Computed values

Experimentally, Bi (α-As type, R-3m) has a work function of 4.3 eV. According to DFT (PBE), the (11-20) face of rhombohedral Bi (space group R-3m) (11.5 Å thick layer) has a vacuum work function of 4.22 eV.
According to DFT (PBEsol), the (11-20) face of Al1 B1 Ga1 Sb3 (space group P3m1) (8.3 Å thick layer) has an E<sub>surf</sub> of 0.50 J/m².